ωB97M-V/SMD//B3LYP-D4 with 12 explicit outer waters run on aqueous equilibrium [MoO3(H2SiO4)]²⁻ + H4SiO4 + H2O ⇌ [MoO3(H3SiO4)2(H2O)]²⁻, ligand, in any protonation state: silicate (remark: not checked against measurements, and ωB97M-V/SMD's mean absolute error on binding constants is 1.8 log units) finished: log10 of the equilibrium constant at 25 °C = -1.2, standard Gibbs energy of reaction at 25 °C = 6.8 kJ/mol
transition-state theory on ωB97M-V//r2SCAN+rVV10 run on amorphous Al2O3 with 7.2 OH per nm², reaction pyrrole → NC4H4* + H* (by N-H scission), 1.11 nm² cell, gas at 10 Pa (remark: r2SCAN+rVV10 missed its lab check on sticking probabilities; includes a surface proton's move; one patch of a glass that a learned potential made; the product can fall back, so it assumes a further step that takes 1 s; the slab has a lower form; with estimated vibrations) finished: log10 of the net rate per site in s⁻¹, ignoring competing reactions (150 °C) = -16.4, log10 of the net rate per site in s⁻¹, ignoring competing reactions (250 °C) = -15.9, log10 of the net rate per site in s⁻¹, ignoring competing reactions (350 °C) = -15.6, log10 of the net rate per site in s⁻¹, ignoring competing reactions (450 °C) = -15.4
r2SCAN+rVV10 run on otherwise clean GaAs(110), reaction Ga(CH3)2* → GaCH3* + CH3* (decomposition of an adsorbed fragment; the group's CH3 moves to a surface Ga atom that is bonded to its site, and its Ga atom bonds to a surface As atom that is two bonds from its site) at two bonded surface atoms (Ga-CH3 and As-Ga(CH3)2), 1.35 nm² cell finished: Bader charge of the reacting As atom at the transition state = -0.83 e, Bader charge of the reacting C atom at the transition state = -0.54 e
r2SCAN+rVV10 on rev-vdW-DF2 geometries run on (110) face of bare tungsten, ordered monolayer of the thiol C11H24OS (R-SH → RS* + ½ H2, R = 11-hydroxyundecyl), 3.54 molecules per nm², 1 per cell (remark: not checked against measurements) finished: reaction energy per molecule (from the uncoated surface and the gas, negative if favourable) = -3.56 eV, work function of the uncoated surface = 5.01 eV
optB88-vdW on rev-vdW-DF2 geometries run on clean TiN(100) surface, ordered monolayer of the phosphonic acid C18H39O3P (R-PO(OH)2 → RPO3* + H2, R = octadecyl) (remark: not checked against measurements; a small difference, which magnifies errors) finished: reaction energy per added molecule (on going from 3.20 to 3.74 per nm², negative if favourable) = -3.2 eV
LAK on r2SCAN geometries run on amorphous 1:3:6 indium-gallium-zinc oxide, In atom (neighbours O at 2.08, 2.14, 2.16, 2.18 and 2.19 Å; nearest metal Zn at 2.93 Å; 3.89 Å from the defect) at an O vacancy holding one H (charge 0; as H on metal; the missing O was bonded to 1 In and 2 Zn; nearest metals Zn at 1.8 Å, In at 2.2 Å, Zn at 2.5 Å, Zn at 2.8 Å and Zn at 3.0 Å) (remark: a learned potential made the glass; it may ionize in a larger cell; this form is never the stable one in HSE06) finished: net s spin on the atom (in its PAW sphere) = 0.003 electrons, net p spin on the atom (in its PAW sphere) = 0.002 electrons, net d spin on the atom (in its PAW sphere) = 0.003 electrons
rev-vdW-DF2 run on dissociation of adsorbed CO into C and O adatoms on the Si-terminated NiSi2(111) surface (remark: not checked against measurements) finished: reaction energy (each species adsorbed separately) = 0.62 eV
r2SCAN+rVV10 run on unsupported (001) thin film of β-phase (C2/m) Ga2O3 with a thickness of 8 cation layers, indexed on a 12.2 × 3.0 × 5.8 Å cell, bare (remark: not checked against measurements) finished: mean bond length in cation layer 1 (counted from the surface, mean of both faces) = 1.922 Å, mean bond length in cation layer 2 (counted from the surface, mean of both faces) = 1.923 Å, mean bond length in cation layer 3 (counted from the surface, mean of both faces) = 1.926 Å, mean bond length in cation layer 4 (counted from the surface, mean of both faces) = 1.930 Å